{"compound": "triclinic InMnAgTe3", "space_group": "No. 1", "system": "-1.5% (100) biaxial strain", "method": "r²SCANh", "net magnetic moment [μB per atom]": 0.00}